Computed values

Calculations on a Ga atom (bonded to 4 O; 3.76 Å from the defect) at an O vacancy with two H 2.7 and 4.2 Å away (charge +2; as one H on metal and a hydroxyl; the missing O was bonded to 3 Ga; the metals nearest to the vacant site are Ga at 2.0 Å, Ga at 2.1 Å, Ga at 2.4 Å, Ga at 2.8 Å and Ga at 3.4 Å) in a-Ga-Zn-O (cation ratio Ga:Zn = 5:1) with HSE06 on r²SCAN geometries (remark: such values missed their lab check; a learned potential made the glass) yield a quadrupole coupling C_Q of ⁷¹Ga of -9.1 MHz.

Calculations on a Ga atom (bonded to 4 O at 1.85 to 1.87 Å) in amorphous indium gallium zinc oxide with an atomic ratio of In:Ga:Zn = 1:3:6 (pristine, quenched model 8) with LAK on r²SCAN geometries (remark: such values missed their lab check; a learned potential made the glass; the sign means little, as η is near 1) yield a quadrupole coupling C_Q of ⁷¹Ga of 9.2 MHz.

Calculations on a Ga atom (bonded to 4 O; 3.74 Å from the defect) at interstitial H (charge -1; as a hydroxyl; nearest metals Ga at 2.4 Å, In at 2.8 Å, Ga at 2.9 Å, Ga at 3.1 Å and Ga at 3.4 Å) in a-In-Ga-O (cation ratio In:Ga = 1:2) with DFT-r2SCAN (remark: such values missed their lab check; a learned potential made the glass; metals trap two of the electrons, and in HSE06 such forms are almost never as stable as charge +1) yield a quadrupole coupling C_Q of ⁷¹Ga of -11.3 MHz and a field-gradient asymmetry η of 0.52.

With LAK on r²SCAN geometries, we obtain for a Ga atom (bonded to 4 O; 3.65 Å from the defect) at an O vacancy holding one H (charge -1; as H on metal; the missing O was bonded to 2 In and 1 Ga; nearest metals Zn at 1.6 Å, Ga at 1.7 Å, In at 2.3 Å, In at 2.5 Å and In at 3.7 Å) in amorphous In-Ga-Zn oxide (In:Ga:Zn = 1:2:1) (remark: such values missed their lab check; a learned potential made the glass; metals trap two of the electrons, and in HSE06 such forms are almost never as stable as charge +1) a quadrupole coupling C_Q of ⁷¹Ga of 9.7 MHz.

Calculations on a Ga atom (bonded to 6 O; 2.61 Å from the defect) at interstitial H (charge -1; as a hydroxyl; nearest metals Ga at 2.5 Å, Ga at 2.6 Å, Ga at 2.9 Å, Ga at 3.2 Å and Ga at 3.2 Å) in Ga2O3 with an amorphous structure with DFT-r2SCAN (remark: such values missed their lab check; a learned potential made the glass; it may ionize in a larger cell; metals trap two of the electrons) yield a quadrupole coupling C_Q of ⁷¹Ga of -10.3 MHz and a field-gradient asymmetry η of 0.57.

Calculations on a Ga atom (bonded to 5 O; 2.96 Å from the defect) at interstitial H (charge +1; as a hydroxyl; nearest metals Ga at 2.3 Å, Zn at 2.5 Å, In at 2.6 Å, Ga at 3.0 Å and In at 3.2 Å) in amorphous indium gallium zinc oxide with an atomic ratio of In:Ga:Zn = 2:3:1 with LAK on r²SCAN geometries (remark: such values missed their lab check; a learned potential made the glass) yield a quadrupole coupling C_Q of ⁷¹Ga of 31.7 MHz.

With r²SCAN with semicore states, we obtain for a Ga atom (bonded to 4 O at 1.84 to 1.86 Å) (the lower in coupling of 2 such) in a-Ga-Zn-O (cation ratio Ga:Zn = 2:1) (pristine, quenched model 3) (remark: such values missed their lab check; a learned potential made the glass) a quadrupole coupling C_Q of ⁷¹Ga of 6.3 MHz.

With DFT-r2SCAN, we obtain for a Ga atom (bonded to 4 O; to 5 O without the defect; 2.19 Å from the defect) at an O vacancy with one H 3.0 Å away (charge -1; as H on metal; the missing O was bonded to 3 Ga; the metals nearest to the vacant site are Ga at 1.4 Å, Ga at 1.7 Å, Ga at 2.2 Å, Ga at 3.5 Å and Ga at 3.5 Å) in a-In-Ga-O (cation ratio In:Ga = 1:5) (remark: such values missed their lab check; a learned potential made the glass; metals trap two of the electrons, and in HSE06 such forms are almost never as stable as charge +1; includes a lasting rearrangement of the glass) a quadrupole coupling C_Q of ⁷¹Ga of 16.4 MHz and a field-gradient asymmetry η of 0.74.

Calculations on a Ga atom (bonded to 4 O; 3.91 Å from the defect) at an O vacancy with one H 2.6 Å away (charge -1; as H on metal; the missing O was bonded to 3 In; the metals nearest to the vacant site are In at 1.6 Å, In at 2.2 Å, In at 2.5 Å, In at 2.8 Å and Ga at 3.0 Å) in a-In-Ga-O (cation ratio In:Ga = 3:1) with DFT-r2SCAN (remark: such values missed their lab check; a learned potential made the glass; it may ionize in a larger cell; metals trap two of the electrons, and in HSE06 such forms are almost never as stable as charge +1) yield a quadrupole coupling C_Q of ⁷¹Ga of 10.5 MHz and a field-gradient asymmetry η of 0.82.

Calculations on a Ga atom (bonded to 4 O; to 5 O without the defect; 2.18 Å from the defect) at an O vacancy with one H 2.8 Å away (charge -1; as H on metal; the missing O was bonded to 2 In, 1 Ga and 1 Zn; the metals nearest to the vacant site are In at 1.5 Å, In at 2.1 Å, Zn at 2.2 Å, Ga at 2.2 Å and Ga at 3.4 Å) in amorphous indium gallium zinc oxide with an atomic ratio of In:Ga:Zn = 3:1:2 with HSE06 on r²SCAN geometries (remark: such values missed their lab check; a learned potential made the glass; metals trap two of the electrons, and in HSE06 such forms are almost never as stable as charge +1) yield a quadrupole coupling C_Q of ⁷¹Ga of 13.7 MHz.

Calculations on a Ga atom (bonded to 4 O; 3.54 Å from the defect) at an O vacancy (charge +2; the missing O was bonded to 3 In; nearest metals In at 2.2 Å, In at 2.5 Å, In at 3.1 Å, Ga at 3.5 Å and In at 3.5 Å) in amorphous indium gallium zinc oxide with an atomic ratio of In:Ga:Zn = 3:1:1 with HSE06 on r²SCAN geometries (remark: such values missed their lab check; a learned potential made the glass) yield a quadrupole coupling C_Q of ⁷¹Ga of -24.0 MHz.

With DFT-r2SCAN, we obtain for a Ga atom (bonded to 4 O; 3.22 Å from the defect) at interstitial H (charge +1; as a hydroxyl; nearest metals Ga at 2.4 Å, In at 2.5 Å, In at 2.8 Å, In at 2.9 Å and In at 3.0 Å) in amorphous indium gallium zinc oxide with an atomic ratio of In:Ga:Zn = 3:2:1 (remark: such values missed their lab check; a learned potential made the glass) a quadrupole coupling C_Q of ⁷¹Ga of 11.1 MHz and a field-gradient asymmetry η of 0.50.

With DFT-r2SCAN, we obtain for a Ga atom (bonded to 4 O; 3.74 Å from the defect) at interstitial H (charge +1; as a hydroxyl; nearest metals Zn at 2.3 Å, Ga at 2.6 Å, Ga at 2.6 Å, Zn at 2.6 Å and Zn at 2.7 Å) in a-Ga-Zn-O (cation ratio Ga:Zn = 1:1) (remark: such values missed their lab check; a learned potential made the glass) a quadrupole coupling C_Q of ⁷¹Ga of 14.6 MHz and a field-gradient asymmetry η of 0.44.

With r²SCAN with semicore states, we obtain for a Ga atom (bonded to 4 O at 1.86 to 1.87 Å) in amorphous indium gallium zinc oxide with an atomic ratio of In:Ga:Zn = 1:4:1 (pristine, quenched model 4) (remark: such values missed their lab check; a learned potential made the glass) a quadrupole coupling C_Q of ⁷¹Ga of 12.3 MHz.

Calculations on a Ga atom (bonded to 4 O; 2.28 Å from the defect) at interstitial H (charge -1; as a hydroxyl; nearest metals Ga at 2.3 Å, Ga at 2.5 Å, In at 2.5 Å, In at 3.2 Å and In at 3.2 Å) in a-In-Ga-O (cation ratio In:Ga = 1:1) with DFT-r2SCAN (remark: such values missed their lab check; a learned potential made the glass; metals trap two of the electrons, and in HSE06 such forms are almost never as stable as charge +1; includes a lasting rearrangement of the glass) yield a quadrupole coupling C_Q of ⁷¹Ga of 14.5 MHz and a field-gradient asymmetry η of 0.48.

Calculations on a Ga atom (bonded to 4 O at 1.81 to 1.85 Å) in amorphous indium gallium zinc oxide with an atomic ratio of In:Ga:Zn = 5:1:3 (pristine, quenched model 5) with r²SCAN with semicore states (remark: such values missed their lab check; a learned potential made the glass) yield a quadrupole coupling C_Q of ⁷¹Ga of -11.2 MHz.